Simulation summary

- TiNb2 (P63/mmc): DFT-r2SCAN ρ 6.987 g/cc, average distance from each atom to its closest neighbor 2.802 angstrom, lattice parameter a 5.444 angstrom, lattice constant c 8.655 angstrom, average distance from the Nb site to the atoms in its nearest-neighbour shell 2.899 angstrom